First-principles data

Zn$_2$Si$_2$Sb$_3$P (space group C2); r²SCAN; average volume per atom 25.0 A^3/atom
CaCo$_2$As$_2$ (space group I4/mmm); r²SCAN; elongation of the equilibrium morphology 1; flatness of the minimum-surface-energy crystal shape 1.59; surface area fraction of the dominant form on the equilibrium crystal shape 82 %; weighted surface energy of the Wulff shape 0.83 J/m^2; energy of formation for a particle 5 nanometres in size -0.480 eV/atom; Wadell sphericity of the Wulff polyhedron 0.86
Hf$_4$N$_3$ (space group C2/m); r²SCAN; ρ$_{calc}$ 13.58 g/cc; decomposition energy ΔE$_d$ (compound minus competing phases) 43 meV atom⁻¹; crystal binding energy relative to isolated atoms 7.34 eV/atom; density of states at the Fermi level 0.35 per eV per atom
Co$_5$Ga$_6$ (space group Immm); r²SCAN; B$_0$ 153 GPa
Ti$_5$Si$_3$C (11-20) (space group P6$_3$/mcm); PBEsol; specific surface energy 2.43 J/m^2
Cu6ZnAl3 (space group P3m1); r²SCAN; average volume per atom 14.1 A^3/atom
Sn$_3$Ge (space group P-4m2); r²SCAN; mean energy for a set of vacant lattice sites 1.78 eV
In$_7$AlP$_8$ (space group F-43m), interstitial Zn atom; r2SCAN+rVV10; change in cell volume induced by one extra zinc atom 22.3 Å3; net cell magnetic moment change ΔM for one added Zn atom 0.00 μ_B